DFT results

compound  space group  case  functional  remark  result  experiment
WVS4  P-6m2  Sb substituting for W, 1 in 4  PBE+D3(BJ)  -  mean density of states in a window of roughly ±0.4 eV centred on EF 0.428 states/eV per atom; spin polarisation in the vicinity of the Fermi level -16.81 %; total spin moment ms of the cell 2.702 μB; highest spin magnetic moment among all atomic sites 0.604 μB  -
InGaAlP3  Cm  neutral P vacancy (next to 1 Al, 1 Ga and 2 In), under +1.6% of biaxial strain in the (100) plane (on the ordered crystal's own axes), 36-atom cell, from the pure elements  DFT-PBEsol  -  E_form 3.00 eV  -
yttrium platinum antimonide  F-43m  Sc incorporated on the Y sublattice, 1 out of 8  MACE-MPA-0+D3(BJ) (machine-learned potential)  -  substitutional energy 0.19 eV  -
zinc blende cadmium(II) oxide  -  -  WC  -  calculated band gap Eg 0.00 eV  CdO (Fm-3m): optical gap 2.5 eV (direct)
W2SeTe3  Pm  Bi incorporated on the Te sublattice (site 1 of 6), 1 out of 12  PET-OMat-S (machine-learned potential)  doubtful: it includes the strain energy of another functional's geometry  substitutional energy 1.11 eV  -
wurtzite magnesium telluride  -  (10-10) surface, thickness t = 12.0 Å  r2SCAN+D3(BJ)  doubtful: it includes the strain energy of another functional's geometry  surface energy σ 0.44 J/m^2  -
Sn3S2Se4  R3  -  PBE+D3(BJ)  -  formation energy from the elements -0.41 eV per atom  -
SiSn  P3m1  As incorporated on the Sn sublattice (next to 3 Si and 1 Sn), 1 out of 12  DFT-PBE  -  substitutional energy 0.42 eV  -
IrRhAl2  P4/mmm  -  DFT-PBEsol  -  mean density of states in a window of roughly ±0.4 eV centred on EF 0.304 states/eV per atom  -
chalcopyrite copper aluminum sulfide  I-42d  (110) surface, thickness t = 5.7 Å  DFT-PBE  -  E_vac − E_CBM 4.57 eV  -
PdAu4Cu3Sn4  C2/m  neutral Sn antisite on the Cu site (site 1 of 3), 36-site supercell, all Δμ = 0 relative to the elemental phases  MACE-MPA-0 (machine-learned potential)  -  E_form 0.50 eV  -
BaSnPCl  R3m  -  DFT (LDA)  doubtful: it includes the strain energy of another functional's geometry  formation energy from the elements -1.21 eV per atom  -